Calculated properties

* a free-standing (010) film of 6 cation layers cut from polar orthorhombic (Pca21) ZrO2, polar axis c, with 1 HF taken up on each face per 27 Å² cell: one-shot HSE06 on r2SCAN+rVV10 orbitals and geometries (remark: this method missed its lab check; sensitive to the arrangement of H; the k-mesh can miss a band edge) ionisation energy (from the bulk band edge, mean of both faces) 8.95 eV
* free-standing HfO2 slab (parent phase: monoclinic P21/c, orientation: (-101), cation layers: 8), with 1 NH3 taken up on each face per 35 Å² cell: one-shot HSE06 on r2SCAN+rVV10 orbitals and geometries (remark: not checked against measurements; sensitive to the arrangement of H; the k-mesh can miss a band edge) ionisation energy (face with the higher vacuum level) 6.06 eV, ionisation energy (face with the lower vacuum level) 5.28 eV, electron affinity (face with the higher vacuum level) 1.79 eV, electron affinity (face with the lower vacuum level) 1.00 eV, calculated band gap (counting any surface states) 4.27 eV
* free-standing (110) slab of tetragonal (P42/nmc) Hf0.5Zr0.5O2 with 8 cation layers, indexed on a 3.6 × 3.6 × 5.2 Å cell, Hf and Zr in alternate planes, bare: one-shot HSE06 on r2SCAN+rVV10 orbitals and geometries (remark: not checked against measurements; it may have no barrier to the lower form; only metastable; the k-mesh can miss a band edge) ionisation energy (mean of both faces) 8.18 eV, electron affinity (mean of both faces) 2.98 eV, calculated band gap (counting any surface states) 5.21 eV
* a free-standing (001) film of 9 cation layers cut from rutile (P42/mnm) TiO2, bare: one-shot HSE06 on r2SCAN+rVV10 orbitals and geometries (remark: this method missed its lab check; the k-mesh can miss a band edge) ionisation energy (from the bulk band edge, mean of both faces) 6.55 eV